Relaxed structures from a DFT study of Cr on Si's site at the 30° Shockley partial in Si (Fd-3m)

They can include metastable forms and reference structures, such as a clean host or a free molecule. Learned potentials proposed many of the starting structures, and made any amorphous part.

The defect in the perfect supercell (CrSi575, charge +2, net moment 2.4 μB), relaxed in r2SCAN:
576
Lattice="20.0042 -18.8602 0 20.0042 18.8602 0 0 0 15.3993" pbc="T T T"
Si 17.786 -12.576 -0.001
Si 11.117 -10.213 -0.001
Si 13.341 -9.431 0
Si 20.015 -9.43 -0.001
Si 26.699 -9.391 0.005
Si 13.341 -7.071 -0.002
Si 8.889 -6.285 -0.001
Si 15.565 -6.289 -0.001
Si 15.559 -3.93 -0.001
Si 28.861 -3.876 0.035
Si 11.109 -3.144 -0.001
Si 17.782 -3.147 -0.001
Si 24.45 -3.136 -0.001
Si 31.072 -3.116 0.006
Si 17.781 -0.788 -0.001
Si 24.448 -0.778 0
Si 31.106 -0.764 0.002
Si 13.333 -0.005 -0.001
Si 20.003 -0.001 -0.001
Si 26.666 0.013 0.001
Si 6.667 2.365 -0.002
Si 13.335 2.355 0
Si 20.004 2.357 -0.001
Si 26.669 2.37 0
Si 8.891 3.149 -0.001
Si 22.225 3.146 -0.001
Si 28.893 3.151 0.001
Si 8.9 5.512 0.003
Si 22.226 5.505 -0.001
Si 28.896 5.509 0
Si 24.448 6.293 -0.001
Si 31.12 6.288 0
Si 11.136 8.646 0.009
Si 26.671 9.435 -0.001
Si 13.392 9.399 0.07
Si 18.892 -15.718 1.923
Si 18.9 -13.358 1.922
Si 25.566 -13.353 1.923
Si 14.452 -12.576 1.923
Si 21.124 -12.57 1.923
Si 14.455 -10.216 1.923
Si 21.132 -10.211 1.921
Si 27.801 -10.205 1.921
Si 10.004 -9.428 1.924
Si 16.679 -9.432 1.924
Si 23.357 -9.421 1.921
Si 30.016 -9.397 1.919
Si 10.002 -7.069 1.924
Si 16.681 -7.073 1.923
Si 23.389 -7.063 1.907
Si 30.014 -7.036 1.91
Si 12.227 -6.287 1.925
Si 18.906 -6.29 1.922
Si 25.629 -6.278 1.892
Si 32.235 -6.293 1.891
Si 5.547 -3.925 1.922
Si 12.222 -3.928 1.923
Si 18.896 -3.931 1.923
Si 25.553 -3.921 1.929
Si 32.209 -3.929 1.909
Si 34.432 -3.153 1.917
Si 7.772 -3.142 1.923
Si 14.445 -3.146 1.924
Si 21.117 -3.144 1.924
Si 27.755 -3.112 1.95
Si 1.097 -0.786 1.92
Si 7.773 -0.783 1.923
Si 14.445 -0.787 1.924
Si 21.116 -0.785 1.924
Si 27.773 -0.761 1.933
Si 34.443 -0.792 1.921
Si 3.322 0.001 1.921
Si 9.996 0 1.923
Si 16.668 -0.004 1.923
Si 23.336 0.004 1.925
Si 29.997 0.009 1.931
Si 36.664 -0.005 1.922
Si 3.33 2.36 1.922
Si 9.998 2.359 1.924
Si 16.67 2.355 1.923
Si 23.337 2.363 1.924
Si 30.004 2.367 1.927
Si 36.673 2.355 1.922
Si 5.554 3.147 1.923
Si 12.221 3.137 1.924
Si 18.892 3.141 1.924
Si 32.23 3.139 1.923
Si 25.558 3.153 1.926
Si 12.227 5.497 1.931
Si 18.893 5.499 1.924
Si 25.56 5.51 1.924
Si 32.233 5.5 1.923
Si 7.784 6.296 1.925
Si 14.456 6.251 1.936
Si 21.114 6.289 1.924
Si 27.783 6.293 1.925
Si 21.113 8.648 1.922
Si 27.784 8.651 1.924
Si 16.683 9.429 1.927
Si 23.334 9.436 1.923
Si 16.64 11.785 1.91
Si 23.331 11.794 1.922
Si 18.868 12.57 1.915
Si 25.554 12.577 1.923
Si 18.862 14.928 1.912
Si 21.09 15.715 1.917
Si 14.484 8.599 1.978
Si 20.003 -16.501 3.848
Si 22.225 -15.715 3.849
Si 15.565 -13.359 3.848
Si 22.233 -13.356 3.848
Si 17.789 -12.574 3.849
Si 24.455 -12.569 3.849
Si 11.118 -10.214 3.848
Si 17.793 -10.214 3.848
Si 24.463 -10.21 3.847
Si 13.342 -9.431 3.849
Si 20.018 -9.429 3.848
Si 26.685 -9.421 3.847
Si 13.343 -7.072 3.849
Si 20.029 -7.071 3.842
Si 26.687 -7.062 3.846
Si 8.887 -6.285 3.849
Si 22.258 -6.286 3.837
Si 28.903 -6.275 3.846
Si 8.884 -3.926 3.848
Si 15.559 -3.931 3.848
Si 35.55 -3.928 3.845
Si 4.43 -3.141 3.846
Si 11.108 -3.144 3.849
Si 17.782 -3.149 3.848
Si 31.113 -3.144 3.845
Si 4.436 -0.783 3.846
Si 11.108 -0.785 3.848
Si 17.782 -0.79 3.846
Si 24.447 -0.781 3.85
Si 31.114 -0.784 3.849
Si 37.778 -0.785 3.847
Si 6.66 0.001 3.847
Si 13.331 -0.004 3.849
Si 20.003 -0.002 3.849
Si 33.337 -0.002 3.848
Si 40.001 0 3.848
Si 6.664 2.36 3.848
Si 20.004 2.357 3.848
Si 33.341 2.357 3.848
Si 8.886 3.146 3.849
Si 22.225 3.146 3.849
Si 35.564 3.142 3.849
Si 8.891 5.505 3.849
Si 22.226 5.505 3.848
Si 28.896 5.508 3.85
Si 11.111 6.293 3.849
Si 24.447 6.295 3.848
Si 31.122 6.287 3.849
Si 11.113 8.653 3.845
Si 24.447 8.653 3.847
Si 20.004 9.433 3.849
Si 26.67 9.436 3.849
Si 13.337 11.798 3.835
Si 19.989 11.791 3.843
Si 26.667 11.794 3.848
Si 15.555 12.573 3.846
Si 22.213 12.577 3.845
Si 22.209 14.935 3.843
Si 17.767 15.716 3.846
Si 15.569 -6.29 3.85
Si 22.226 -3.928 3.85
Si 28.889 -3.917 3.85
Si 24.442 -3.141 3.853
Si 26.664 0.017 3.856
Si 13.334 2.356 3.851
Si 26.668 2.373 3.853
Si 15.559 3.129 3.853
Si 28.893 3.151 3.852
Si 15.567 5.484 3.861
Si 17.783 6.282 3.851
Si 17.786 8.641 3.854
Si 13.332 9.438 3.855
Si 18.893 -15.717 5.774
Si 18.899 -13.357 5.774
Si 25.564 -13.356 5.774
Si 14.454 -12.574 5.775
Si 21.122 -12.572 5.774
Si 14.456 -10.215 5.774
Si 21.129 -10.213 5.774
Si 27.79 -10.21 5.774
Si 10.004 -9.429 5.774
Si 16.681 -9.431 5.774
Si 23.352 -9.426 5.774
Si 30.009 -9.419 5.774
Si 10.002 -7.07 5.773
Si 16.688 -7.072 5.773
Si 23.353 -7.068 5.774
Si 30.012 -7.061 5.774
Si 12.227 -6.288 5.774
Si 18.917 -6.289 5.774
Si 25.572 -6.281 5.774
Si 32.233 -6.286 5.774
Si 5.543 -3.924 5.772
Si 12.222 -3.929 5.773
Si 18.893 -3.931 5.774
Si 25.56 -3.923 5.774
Si 32.221 -3.927 5.774
Si 7.768 -3.142 5.773
Si 14.446 -3.148 5.774
Si 21.112 -3.146 5.774
Si 27.78 -3.135 5.774
Si 34.443 -3.145 5.774
Si 1.103 -0.783 5.773
Si 7.771 -0.783 5.773
Si 14.445 -0.788 5.773
Si 21.114 -0.786 5.773
Si 27.781 -0.776 5.774
Si 34.447 -0.786 5.774
Si 3.326 0.002 5.774
Si 9.995 0 5.773
Si 16.67 -0.012 5.774
Si 23.334 0.003 5.774
Si 30.005 0.002 5.774
Si 36.669 -0.001 5.774
Si 16.675 2.344 5.773
Si 3.331 2.36 5.773
Si 9.997 2.359 5.773
Si 23.336 2.362 5.774
Si 30.007 2.362 5.774
Si 36.675 2.358 5.774
Si 5.554 3.146 5.774
Si 12.219 3.144 5.774
Si 18.893 3.139 5.774
Si 32.23 3.143 5.774
Si 25.555 3.157 5.774
Si 12.222 5.504 5.773
Si 18.897 5.498 5.773
Si 25.558 5.514 5.774
Si 32.234 5.502 5.774
Si 7.781 6.292 5.774
Si 14.445 6.284 5.774
Si 21.116 6.289 5.774
Si 27.783 6.294 5.774
Si 14.451 8.645 5.773
Si 21.116 8.648 5.773
Si 27.784 8.651 5.773
Si 16.67 9.432 5.774
Si 23.336 9.437 5.773
Si 16.666 11.79 5.773
Si 23.325 11.795 5.773
Si 18.885 12.575 5.773
Si 25.55 12.578 5.773
Si 18.88 14.934 5.773
Si 21.102 15.718 5.773
Si 20.003 -16.501 7.7
Si 22.226 -15.715 7.7
Si 15.565 -13.359 7.7
Si 22.233 -13.356 7.7
Si 17.789 -12.574 7.701
Si 24.455 -12.569 7.7
Si 11.118 -10.214 7.699
Si 17.793 -10.214 7.7
Si 24.463 -10.21 7.701
Si 13.342 -9.431 7.699
Si 20.018 -9.429 7.701
Si 26.685 -9.421 7.701
Si 13.343 -7.072 7.697
Si 20.029 -7.071 7.705
Si 26.687 -7.063 7.701
Si 8.887 -6.285 7.698
Si 15.569 -6.29 7.698
Si 22.258 -6.286 7.711
Si 28.903 -6.276 7.702
Si 8.884 -3.926 7.697
Si 15.559 -3.931 7.698
Si 22.225 -3.928 7.697
Si 28.889 -3.917 7.697
Si 35.55 -3.928 7.703
Si 4.43 -3.141 7.701
Si 11.108 -3.144 7.698
Si 17.782 -3.149 7.701
Si 24.442 -3.141 7.696
Si 31.113 -3.144 7.703
Si 4.435 -0.783 7.7
Si 11.108 -0.785 7.697
Si 17.782 -0.79 7.7
Si 24.447 -0.781 7.698
Si 31.114 -0.784 7.7
Si 37.778 -0.786 7.7
Si 6.66 0.001 7.699
Si 13.331 -0.004 7.698
Si 20.003 -0.002 7.699
Si 26.664 0.017 7.693
Si 33.337 -0.002 7.701
Si 40 0 7.7
Si 6.664 2.36 7.699
Si 13.334 2.355 7.695
Si 20.004 2.357 7.699
Si 26.669 2.372 7.695
Si 33.341 2.357 7.7
Si 8.886 3.145 7.699
Si 15.56 3.129 7.693
Si 22.225 3.146 7.699
Si 35.564 3.142 7.7
Si 28.893 3.15 7.697
Si 8.891 5.505 7.698
Si 15.567 5.484 7.685
Si 22.226 5.505 7.699
Si 28.897 5.508 7.697
Si 11.111 6.293 7.699
Si 17.784 6.282 7.696
Si 24.447 6.295 7.699
Si 31.122 6.287 7.7
Si 17.787 8.641 7.692
Si 11.113 8.653 7.703
Si 24.447 8.653 7.699
Si 13.332 9.438 7.692
Si 20.004 9.433 7.697
Si 26.67 9.435 7.699
Si 13.337 11.797 7.713
Si 19.989 11.791 7.703
Si 26.667 11.794 7.697
Si 15.555 12.573 7.701
Si 22.213 12.577 7.701
Si 22.209 14.935 7.702
Si 17.767 15.716 7.701
Si 18.892 -15.718 9.626
Si 18.901 -13.358 9.626
Si 25.566 -13.353 9.624
Si 14.452 -12.576 9.626
Si 21.125 -12.57 9.626
Si 14.455 -10.216 9.624
Si 21.131 -10.211 9.626
Si 27.801 -10.205 9.626
Si 10.004 -9.428 9.623
Si 16.679 -9.432 9.625
Si 23.356 -9.421 9.628
Si 30.015 -9.398 9.629
Si 10.002 -7.07 9.622
Si 16.681 -7.073 9.624
Si 23.389 -7.063 9.641
Si 30.013 -7.037 9.637
Si 12.227 -6.287 9.623
Si 18.906 -6.29 9.626
Si 5.547 -3.925 9.623
Si 12.222 -3.928 9.622
Si 18.896 -3.931 9.624
Si 25.553 -3.921 9.619
Si 32.209 -3.929 9.639
Si 34.431 -3.153 9.63
Si 7.772 -3.142 9.623
Si 14.445 -3.146 9.623
Si 21.117 -3.144 9.625
Si 27.755 -3.113 9.599
Si 1.097 -0.786 9.627
Si 7.773 -0.783 9.623
Si 14.445 -0.787 9.622
Si 21.116 -0.785 9.623
Si 27.773 -0.761 9.616
Si 34.443 -0.793 9.627
Si 3.322 0.001 9.626
Si 9.996 -0.001 9.623
Si 16.668 -0.004 9.624
Si 23.336 0.004 9.623
Si 29.997 0.009 9.619
Si 36.664 -0.005 9.626
Si 3.33 2.36 9.625
Si 9.998 2.359 9.622
Si 16.67 2.355 9.623
Si 23.337 2.363 9.623
Si 30.004 2.366 9.622
Si 36.673 2.355 9.626
Si 5.554 3.147 9.625
Si 12.221 3.137 9.622
Si 18.892 3.141 9.623
Si 32.23 3.139 9.627
Si 25.558 3.152 9.623
Si 12.227 5.497 9.615
Si 18.893 5.499 9.622
Si 25.56 5.51 9.623
Si 32.233 5.5 9.625
Si 7.784 6.296 9.623
Si 14.456 6.251 9.611
Si 21.114 6.289 9.623
Si 27.784 6.292 9.623
Si 14.484 8.599 9.568
Si 21.113 8.648 9.624
Si 27.784 8.651 9.623
Si 16.683 9.429 9.62
Si 23.334 9.436 9.624
Si 16.641 11.785 9.637
Si 23.331 11.794 9.624
Si 18.868 12.57 9.631
Si 25.554 12.577 9.624
Si 18.862 14.928 9.634
Si 21.09 15.715 9.63
Si 25.628 -6.278 9.656
Si 32.235 -6.294 9.658
Si 11.117 -10.213 11.548
Si 17.791 -10.216 11.55
Si 13.341 -9.431 11.549
Si 26.698 -9.391 11.543
Si 13.341 -7.071 11.548
Si 20.023 -7.071 11.55
Si 8.889 -6.285 11.548
Si 15.565 -6.289 11.549
Si 8.885 -3.926 11.547
Si 15.559 -3.93 11.547
Si 22.231 -3.925 11.549
Si 28.861 -3.877 11.513
Si 4.434 -3.14 11.549
Si 11.109 -3.144 11.548
Si 17.782 -3.147 11.549
Si 24.45 -3.136 11.549
Si 31.072 -3.117 11.543
Si 4.439 -0.781 11.548
Si 11.109 -0.785 11.547
Si 17.782 -0.788 11.548
Si 24.447 -0.778 11.548
Si 31.106 -0.765 11.546
Si 6.663 0.004 11.549
Si 13.333 -0.005 11.548
Si 20.003 -0.001 11.548
Si 26.666 0.013 11.548
Si 6.668 2.365 11.548
Si 13.335 2.355 11.546
Si 20.004 2.357 11.547
Si 26.669 2.37 11.548
Si 8.892 3.148 11.549
Si 22.225 3.146 11.548
Si 28.893 3.151 11.548
Si 8.9 5.512 11.544
Si 15.563 5.497 11.549
Si 22.226 5.505 11.548
Si 28.896 5.509 11.548
Si 17.783 6.283 11.549
Si 24.448 6.293 11.548
Si 31.12 6.288 11.549
Si 11.136 8.644 11.537
Si 17.781 8.64 11.549
Si 24.448 8.651 11.548
Si 13.392 9.397 11.477
Si 20.001 9.432 11.549
Si 26.671 9.434 11.548
Si 19.994 11.791 11.549
Si 26.669 11.793 11.547
Si 22.217 12.577 11.549
Si 22.214 14.935 11.549
Si 19.998 -16.506 11.55
Si 22.224 -15.714 11.551
Si 15.564 -13.362 11.551
Si 22.237 -13.353 11.551
Si 17.786 -12.576 11.55
Si 24.462 -12.56 11.55
Si 24.473 -10.198 11.552
Si 20.015 -9.43 11.55
Si 26.795 -7.032 11.594
Si 22.249 -6.284 11.552
Si 29.054 -6.216 11.629
Si 35.502 -3.963 11.568
Si 37.762 -0.801 11.554
Si 33.33 -0.012 11.554
Si 39.989 -0.007 11.553
Si 33.341 2.351 11.553
Si 15.558 3.137 11.551
Si 35.56 3.137 11.551
Si 11.128 6.278 11.55
Si 13.266 11.757 11.623
Si 15.495 12.54 11.567
Si 17.731 15.699 11.562
Si 18.872 -15.741 13.474
Si 18.89 -13.374 13.474
Si 25.579 -13.338 13.473
Si 14.452 -12.574 13.474
Si 21.116 -12.579 13.474
Si 14.454 -10.215 13.473
Si 21.127 -10.218 13.473
Si 27.789 -10.178 13.473
Si 10.004 -9.429 13.474
Si 16.678 -9.431 13.474
Si 23.351 -9.424 13.474
Si 10.002 -7.07 13.473
Si 16.68 -7.072 13.473
Si 23.37 -7.066 13.473
Si 30.645 -6.43 13.473
Si 12.226 -6.288 13.473
Si 18.906 -6.288 13.474
Si 25.599 -6.273 13.474
Si 31.942 -4.14 13.474
Si 5.548 -3.925 13.472
Si 12.222 -3.928 13.472
Si 18.895 -3.929 13.473
Si 25.566 -3.915 13.473
Si 34.258 -3.312 13.474
Si 7.772 -3.142 13.473
Si 14.446 -3.147 13.473
Si 21.116 -3.143 13.474
Si 27.782 -3.123 13.474
Si 34.374 -0.899 13.474
Si 1.103 -0.782 13.473
Si 7.773 -0.783 13.473
Si 14.446 -0.788 13.472
Si 21.116 -0.784 13.473
Si 27.775 -0.768 13.474
Si 36.611 -0.063 13.474
Si 3.328 0.006 13.473
Si 9.997 -0.001 13.473
Si 16.669 -0.006 13.473
Si 23.336 0.005 13.474
Si 29.997 0.013 13.474
Si 36.648 2.316 13.474
Si 3.337 2.367 13.473
Si 9.999 2.359 13.473
Si 16.672 2.352 13.473
Si 23.337 2.363 13.473
Si 30.003 2.369 13.474
Si 12.223 3.133 13.473
Si 18.893 3.14 13.473
Si 32.229 3.143 13.474
Si 5.563 3.157 13.473
Si 25.558 3.152 13.474
Si 12.229 5.492 13.473
Si 18.895 5.498 13.473
Si 25.559 5.51 13.473
Si 32.233 5.503 13.473
Si 7.808 6.307 13.473
Si 14.443 6.281 13.473
Si 21.115 6.288 13.473
Si 27.783 6.292 13.474
Si 14.454 8.645 13.473
Si 21.114 8.647 13.473
Si 27.784 8.65 13.473
Si 10.014 9.434 13.473
Si 16.674 9.439 13.473
Si 23.335 9.435 13.473
Cr 12.152 10.54 13.473
Si 16.657 11.793 13.473
Si 23.331 11.793 13.473
Si 18.88 12.574 13.473
Si 25.555 12.577 13.473
Si 18.873 14.931 13.473
Si 21.099 15.719 13.473
Si 29.054 -6.215 15.318
Si 13.264 11.759 15.323
Si 19.999 -16.506 15.396
Si 22.224 -15.714 15.397
Si 15.564 -13.362 15.397
Si 22.237 -13.353 15.396
Si 24.463 -12.56 15.398
Si 17.791 -10.216 15.397
Si 24.474 -10.198 15.395
Si 20.023 -7.071 15.397
Si 26.796 -7.032 15.352
Si 22.249 -6.284 15.396
Si 35.503 -3.962 15.378
Si 8.885 -3.927 15.397
Si 22.231 -3.925 15.397
Si 4.434 -3.14 15.397
Si 4.439 -0.781 15.397
Si 11.109 -0.785 15.397
Si 37.762 -0.801 15.393
Si 6.662 0.004 15.397
Si 33.33 -0.012 15.394
Si 39.989 -0.007 15.395
Si 33.341 2.351 15.394
Si 15.558 3.137 15.396
Si 35.56 3.137 15.397
Si 15.563 5.497 15.396
Si 11.128 6.279 15.397
Si 17.783 6.283 15.397
Si 17.781 8.64 15.396
Si 24.448 8.651 15.398
Si 20.001 9.432 15.396
Si 19.994 11.791 15.396
Si 26.669 11.793 15.397
Si 15.495 12.54 15.379
Si 22.217 12.577 15.397
Si 22.214 14.935 15.396
Si 17.731 15.7 15.385
